{"compound": "AgCuGeTe₃", "space_group": "Cm, monoclinic", "method": "DFT (PBE)", "mean bond length between the Te site and its 4 nearest neighbours [Å]": 2.687}
{"compound": "Sn₇ZnO₈", "space_group": "Cm, monoclinic", "system": "-2% uniaxial strain along [100]", "method": "DFT-LDA", "effective mass of electrons [m0]": 0.44}
{"compound": "hexagonal-diamond germanium", "system": "+4.5% shear strain between [1-100] and [0001]", "method": "Tersoff (force field)", "lowest zone-centre optic mode frequency (negative when imaginary) [1/cm]": 107.5}
{"compound": "CsLaCl₄", "space_group": "R3̄m, rhombohedral", "method": "DFT (PBEsol)", "Voigt–Reuss–Hill shear modulus [GPa]": 10.43, "Young's modulus E in the Hill approximation [GPa]": 27.31, "C11 [GPa]": 39.40, "C12 [GPa]": 21.33, "C13 [GPa]": 16.24}